First-principles data

4H-SiC(0001) (top Si atoms each bonded to one H) after replacing 9.2 H/nm² with Br (cell area 0.98 nm²) was studied in r2SCAN+rVV10 (remark: a rebuilt layer, which a real surface needn't reach; from a provisional projection; on the hexagonally stacked one of this polytype's two terraces), where its mean ICOHP of the intact Si–C back bonds before modification, for surface Si bonded to 1 Br of the added atoms equals -7.02 eV and its post-modification mean ICOHP of surviving back bonds to C at surface Si bonded to 1 added Br equals -7.05 eV.